{"formula": "Ni_3 cluster on Si(111):H with each top-layer Si atom bonded to one H", "case": "lowest form found, including any reaction with the surface", "xc": "r²SCAN+rVV10", "remark": "this method missed its lab check; an atom lies within the surface; it reacts with the surface, and a lower structure may well be missing", "energy per atom relative to the bulk metal [eV]": 0.72}
{"formula": "Zn6 on S-deficient monolayer MoS2 (freestanding, one S vacancy per 16 top S sites)", "case": "lowest form found, unreacted with the surface", "xc": "DFT-PBEsol", "remark": "the same calculation in r2SCAN+rVV10 missed its lab check; a larger cell may hold a lower, longer shape", "energy per atom relative to the bulk metal [eV]": 0.68, "binding energy per atom relative to free atoms (positive = bound) [eV]": 0.91}
{"formula": "Pd_2/F-TiN(111) (full F layer on the next N sites)", "case": "lowest form found, unreacted with the surface", "xc": "RPBE", "remark": "the same calculation in r2SCAN+rVV10 missed its lab check; rests on an intact structure that is metastable against reacting with the surface; this method wrongly makes the bulk metal magnetic; an idealized termination", "energy per atom relative to the bulk metal [eV]": 2.55}
{"formula": "Re_3 supported on non-terminated Ge(100) with a p(2×2) buckled-dimer structure", "case": "lowest form found, including any reaction with the surface", "xc": "rev-vdW-DF2", "remark": "the same calculation in r2SCAN+rVV10 missed its lab check; may include a change of the surface itself; an atom lies within the surface; the lowest form lies wholly beneath the top layer; it reacts with the surface, and a lower structure may well be missing", "energy per atom relative to the bulk metal [eV]": 1.15, "binding energy per atom relative to free atoms (positive = bound) [eV]": 6.94}
{"formula": "Co_3 cluster on the clean m-WO3(001) surface", "case": "lowest form found, unreacted with the surface", "xc": "rev-vdW-DF2", "remark": "the same calculation in r2SCAN+rVV10 missed its lab check; may include a change of the surface itself", "energy per atom relative to the bulk metal [eV]": 1.52, "binding energy per atom relative to free atoms (positive = bound) [eV]": 3.65}